[ωB97X-D3(BJ)] gaseous Ta(NMe2)3⁻, doublet, anion of: tris(dimethylamido)tantalum (remark: the ion is at best metastable): zero-point energy = 6.596 eV
[transition-state theory on r2SCAN-D4//PBE0-D3(BJ)] gas-phase reaction Ir(Me-amd)(cod) + NH3 → Ir(NH2)(cod) + HMe-amd, Me-amd: N,N'-dimethylacetamidinato, cod: 1,5-cyclooctadiene (remark: not checked against measurements; the saddle lies below the separated products; a species has a lower, rearranged form; the reactants first form a complex; the barrier from the reactants' complex may be much higher): log10 of the effective first-order rate constant in s⁻¹ for 100 Pa of coreactant at 200 °C = -7.4, log10 of the effective first-order rate constant in s⁻¹ for 100 Pa of coreactant at 300 °C = -4.4, log10 of the effective first-order rate constant in s⁻¹ for 100 Pa of coreactant at 400 °C = -2.4
[PBE0-D3(BJ)/SMD//B3LYP-D4 with no outer waters and a literature proton hydration energy] the aqueous equilibrium [PtCl3(OH)(H2O)2] + Cl⁻ + H⁺ ⇌ [PtCl4(H2O)2] + H2O (remark: not checked against measurements, and ωB97M-V/SMD's mean absolute error on binding constants is 8.1 log units): log_10 K (25 °C) = 12.5
[r2SCAN+rVV10] anatase TiO2 with 1 Nd for Ti and 1 F for O in 8 formula units, lowest arrangement found, stress-free, space group Cm, the ideal anatase cell's axes a ≤ b (remark: not checked against measurements; its symmetry isn't settled): a-axis length = 3.769 Å, unit-cell edge length b = 3.784 Å, cell length c = 10.283 Å, volume per formula unit = 36.65 Å3, maximum lattice angle deviation from 90° = 1.6 degrees
[ωB97M-V/SMD//B3LYP-D4 with 12 explicit outer waters plus a DLPNO-CCSD(T) correction found without them] [Sn(OH)₄(H₂O)₂](aq) + C₅H₈O₂ ⇌ [Sn(C₅H₇O₂)(OH)₃(H₂O)](aq) + 2 H₂O, ligand, in any protonation state: acetylacetonate (remark: not checked against measurements, and ωB97M-V/SMD's mean absolute error on binding constants is 1.8 log units): log_10 K (25 °C) = 3.9
[RPBE//r2SCAN+rVV10] uncovered monoclinic HfO₂ (1̄11), etch step *HfCl + HCl(g) → *HfCl-Cl + H (on 1 O) (HCl splitting its H-Cl bond; once the site has reacted with 1 HCl), simulation cell with a 1.31 nm² cross-section parallel to the surface (remark: not checked against measurements; other bonds change too; the product isn't quite the equation's): reaction energy from the separated reactants to the product = -0.25 eV
[ωB97M-V without VV10//ωB97X-D3(BJ)] gaseous CaBr, name: calcium monobromide: permanent dipole moment (PDM) = 4.35 D
[HSE06 (partly with r2SCAN force constants) + Boltzmann transport (3- and 4-phonon and isotope scattering)] zinc-blende GaP (space group F4̄3m, #216) (remark: only informally compared with measurements): phonon thermal conductivity at 200 K = 191 W/(m K), phonon thermal conductivity at 300 K = 114 W/(m K), phonon thermal conductivity at 400 K = 78.9 W/(m K), phonon thermal conductivity at 600 K = 47.0 W/(m K) [measured: thermal conductivity = 0.8 W/(cm K) (zincblende, 300 K)]
[r2SCAN meta-GGA] an extra Ga atom in amorphous Si4O5N2, charge +2, mean over cells' lowest sites (remark: a learned potential made the glass; charge or spin leaves the guest in some cells): Bader charge of Ga = 1.47 e, total magnetization = 1 μB
[LAK + Boltzmann transport with a constant mean free path] Zr₂InN (space group P6₃/mmc, #194), r2SCAN-relaxed structure (remark: not checked against measurements): transverse ordinary magnetoresistance Δρ/ρ0 (three-axis mean, B × mean free path = 100 T·nm) = 1.3 %, transverse ordinary magnetoresistance Δρ/ρ0 (three-axis mean, B × mean free path = 1000 T·nm) = 41 %, orbital Δρ∥/ρ0 averaged over three axes at Bℓ = 100 T·nm = 0.46 %, orbital Δρ∥/ρ0 averaged over three axes at Bℓ = 1000 T·nm = 12 %
[PBE0-D3(BJ)/SMD//B3LYP-D4 with no outer waters] the aqueous conversion of [Co(NO3)(H2O)5]⁺ (octahedral, quartet, ligand bound by 1 O) to [Co(NO3)(H2O)4]⁺ (octahedral, quartet, ligand bound by 2 O), balanced by liquid water; ligand, in any protonation state: nitrate (remark: not checked against measurements): standard ΔG at 25 °C = 3.6 kJ/mol
[ωB97M-V//r2SCAN+rVV10] AlMe2(OiPr) adsorbed on Si0.5Ge0.5(100)-(2×1), with one Cl on each dimer atom, coverage 0.82 per nm², reacted: split into AlC4H10OCl (with Cl from the surface, unbound) and CH3 (on Ge), 1 Al-C bond opened (remark: not checked against measurements; one random arrangement of the alloy; counts from the monomer, though the vapour can be largely dimers; other products may be lower): reactive adsorption energy from the gas (negative if exothermic) = -1.64 eV
[r2SCAN meta-GGA] Pb₂ZrTiO₆ (space group R3m, #160), Zr-site Mo (MoZr): Q_Bader(Mo), q = +2 = 2.84 e, Q_Bader(Mo), q = +1 = 2.58 e, Q_Bader(Mo), q = 0 = 2.31 e, Q_Bader(Mo), q = -1 = 2.01 e
[scalar-relativistic r2SCAN] an isolated pair of neutral Sc and I atoms, lowest electronic state found: HOMO eigenvalue at an interatomic distance of 2 Å = -3.71 eV, HOMO eigenvalue at an interatomic distance of 2.2 Å = -2.95 eV, HOMO eigenvalue at an interatomic distance of 2.4 Å = -3.30 eV
[rev-vdW-DF2//r2SCAN+rVV10] clean ruthenium (0001) surface, reaction SiMe3(NHSiMe3) → hmds* + H* (by N-H scission; SiMe3(NHSiMe3) = hexamethyldisilazane), cell footprint 1.01 nm² (remark: not checked against measurements): adsorbed-product state energy with respect to the isolated reactants (with annealing of the surface) = -0.65 eV
[rev-vdW-DF2] bare Cu2O(111), ordered monolayer of the carboxylic acid C12H24O3 (R-COOH → RCOO* + H*, R = 11-hydroxyundecyl, H* on a surface anion) (remark: not checked against measurements; a non-stoichiometric surface may be more stable; a small difference, which magnifies errors; at one density or more, not every molecule is bonded to the surface; at one density or more, protons moved, so the layer isn't quite the equation's product; at one density or more, includes a rearrangement of the surface): reaction energy ΔEr per molecule inserted into the monolayer (from 3.23 to 4.84 molecules/nm², negative if downhill) = -1.9 eV
[ωB97M-V//r2SCAN+rVV10] amorphous AlOF, reaction Al* + 3 F* + 2 HBr(g) → Al vacancy + AlFBr2(g) + 2 HF(g) at a top Al atom (originally bonded to 4 F and 2 O), in a rebuilt form of the surface, 1.39 nm² cell (remark: r2SCAN+rVV10 missed its lab check on which materials etch; one site of one small amorphous model): overall ΔE per removed atom = 5.83 eV
[HSE06 on r2SCAN+rVV10 geometries] antipolar orthorhombic Pbca Hf₀.₅Zr₀.₅O₂ with a silicon cation fraction of 6.25%, polar-phase (001) in-plane lattice, ε∥ = +1%, this phase in its lowest-energy epitaxial orientation, single quasirandom Hf₁₅Zr₁₅Si₂O₆₄ supercell (remark: not checked against measurements): E_rel (reference: monoclinic film) = 111.9 meV per formula unit
[r2SCAN+rVV10] polar orthorhombic (Pca21) ZrO2 with La on 3.12% of the cation sites and F on 1.56% of the anion sites, stress-free, one quasi-random Zr31LaO63F cell, uniform polarization reversal through the tetragonal structure: mean distance moved by the anions relative to the cations = 0.566 Å, average effective charge carried by an anion during switching = -1.93 e
[r2SCAN ΔSCF on r2SCAN+rVV10 geometries] α-cristobalite SiO₂ (101) with silanol number αOH = 4.9 nm⁻² (single silanols), surface O atom (bonded to Si, and to Hf of the adsorbate; 0.4 Å below the adsorbate-free surface's top heavy atom) beside the adsorbed product of the step O-H* + Hf(OEt)4 → O-Hf(OEt)3* + EtOH, adsorbate coverage of 0.61 per nm² (remark: its lab check passed, but had no case like this; the product may have lower forms): oxygen 1s ionisation energy referred to the adsorbate-free surface's vacuum level after calibration against a single measured line = 536.57 eV, binding energy offset of the oxygen 1s photoemission peak from the substrate's own peak = -1.40 eV, O 1s core-level shift excluding final-state screening, relative to the same line of the substrate = -0.84 eV, final-state term of ΔEB(O 1s) relative to the substrate peak = -0.56 eV
[PBEsol ΔSCF on r2SCAN+rVV10 geometries] adsorbate-free Cu(111), surface Cu atom (bonded to 9 Cu, and to N of the adsorbate; 0.3 Å above the adsorbate-free surface's top heavy atom; one of 3 alike) beside intact adsorbed HfCp(NMe2)3, adsorbate coverage of 0.67 per nm² (remark: its lab check passed, but had no case like this): Cu 2p3/2 binding energy (referenced to the Fermi level, calibrated to one measured line) = 932.57 eV, binding energy offset of the copper 2p3/2 photoemission peak from the substrate's own peak = -0.24 eV
[rev-vdW-DF2] AlCpCl2 adsorbed on Al-terminated θ-CuAl2(001) (remark: this method missed its lab check on binding energies): Gibbs free energy change on adsorption (harmonic) at 200 °C and 10 Pa = -0.48 eV, Gibbs free energy change on adsorption (harmonic) at 300 °C and 10 Pa = -0.23 eV, Gibbs free energy change on adsorption (harmonic) at 400 °C and 10 Pa = 0.03 eV
[RPBE//r2SCAN+rVV10] bare C54-TiSi2(001), reaction Mo(NtBu)2(NMe2)2 → Mo(NtBu)(NMe2)2* + NtBu* (Mo(NtBu)2(NMe2)2 = bis(tert-butylimido)bis(dimethylamido)molybdenum), 1.57 nm² cell (remark: not checked against measurements; other bonds change too; the slab has a lower form): adsorbed-product state energy with respect to the isolated reactants (with annealing of the surface) = -0.80 eV
[HSE06 hybrid DFT] NiGe₂ (space group Cmce, #64), r2SCAN-relaxed structure, c < b < a: Sharvin conductance per unit area through the (001) plane = 0.640 ×10¹⁵ S/m², Sharvin conductance per unit area through the (100) plane = 0.400 ×10¹⁵ S/m², Sharvin conductance per unit area through the (010) plane = 0.644 ×10¹⁵ S/m², Sharvin conductance per unit area through the (110) plane = 0.623 ×10¹⁵ S/m², Sharvin conductance per unit area through the (101) plane = 0.627 ×10¹⁵ S/m², Sharvin conductance per unit area through the (011) plane = 0.679 ×10¹⁵ S/m²
[one-shot HSE06 on r2SCAN+rVV10 orbitals and geometries] a free-standing (112) film of 8 cation layers cut from tetragonal (P42/nmc) ZrO2, indexed on a 3.6 × 3.6 × 5.2 Å cell, with 5 H2O taken up on each face per 37 Å² cell (remark: the same calculation in r2SCAN+rVV10 missed its lab check; it may have no barrier to the lower form; only metastable): E_surf (mean of both faces, relative to the crystal and free H2O at 0 K) = -0.5 J/m^2, average adsorption energy E_ads per H₂O molecule, referenced to the clean slab (negative if favourable) = -0.980 eV
[PBEsol + Boltzmann transport] RuAl(110) (CsCl structure) roughened with 0.5 ML of native adatoms randomly placed on lattice sites, mean of 2 realizations, slab cross-section 101 Å² (remark: the same calculation in r2SCAN missed its lab check on pure metals; a lower electronic state was found but not used): complement of the specularity parameter, 1 - p (0 for specular scattering) = 0.783, surface-scattering contribution to the resistivity–thickness product per surface, thick-film limit, averaged over current directions = 8.51 μΩ cm nm, (ρ − ρ_bulk)·d per surface of a thick film, current parallel to [001] = 5.06 μΩ cm nm, (ρ − ρ_bulk)·d per surface of a thick film, current parallel to [11̄0] = 11.97 μΩ cm nm
[rev-vdW-DF2] CH₂ on the (110) surface of molybdenum precovered with 5.3 CH₃ species per nm², 1.12 nm² of surface per periodic cell (remark: this method missed its lab check on clean surfaces; the layer rearranges into a higher form than its reference, and a lower one may exist): E_f (vs. CH₄(g), H₂(g)) = 0.63 eV, adsorption energy penalty vs. the clean surface (positive = weaker binding) = 0.39 eV
[GGA-PBEsol] 4-formula-unit SrTiO₃ perovskite supercell with 3 Ba substituted for Sr, energetically preferred among sampled configurations, mechanically free (remark: not checked against measurements; a lower form of the perovskite cell exists): formation energy relative to 0.25 perovskite SrTiO₃ + 0.75 perovskite BaTiO₃ = 17.5 meV per formula unit
[DD-PBE0 on HSE06 geometries] 4H-SiC, complex formed by an interstitial H atom and a C-on-Si antisite (Hᵢ–C_Si), 4H polytype, charge 0, spin 1/2, on the hexagonal site of Si, about Cs symmetry, nucleus: Si with 4 C at 1.88 to 1.94 Å, 3.05 Å from the atom with the most spin, mean of 2 alike: integrated spin magnetization in the atom's Voronoi volume = 0.015 electrons
[B2GP-PLYP-D3(BJ)//ωB97X-D3(BJ)] gas-phase ion-pair formation e⁻ + GeMe3(OMe) → GeMe3⁺ + OCH3⁻ + e⁻ (remark: not checked against measurements): 0 K thermochemical threshold energy = 8.81 eV
[r2SCAN meta-GGA] cubic GaAs, complex formed by As-site O and Ga-site B (OAs–BGa), in the q = -1 charge state (remark: such values missed their lab check, which had only other elements; one k-point can split like atoms by about 0.3 eV): initial-state Ga 2p BE shift vs. pristine bulk (one atom, 6.0 Å from defect center) = -0.36 eV
[ωB97M-V//ωB97X-D3(BJ)] the gas-phase dissociative electron attachment e⁻ + WClBr2 → WBr2⁻ + Cl (remark: not checked against measurements; a ground state's spin is unsure): 0 K thermochemical threshold energy = 2.43 eV